First-principles data

With PBEsol, we obtain for PbGe5 (P21) (biaxially strained by -1% in the (001) plane) a mean in-plane stress, positive in tension of -1.201 GPa.
Calculations on In2GeHfO7 (Cm) (under biaxial strain of +3% in the (001) plane, other dimensions fixed) with PBEsol yield a mean in-plane stress, positive in tension of 8.334 GPa.
With rev-vdW-DF2, we obtain for PdSeS (Pca21) (biaxially strained by +1.6% in the (001) plane) a mean in-plane stress, positive in tension of 1.255 GPa.
With SevenNet-l3i5 (machine-learned potential), we obtain for MoRuN2 (Cmc21) (under biaxial strain of +2% in the (001) plane, other dimensions fixed) (remark: doubtful: it relaxed to a cell whose proportions differ from the given one's by over 8%) a mean in-plane stress, positive in tension of 8.341 GPa.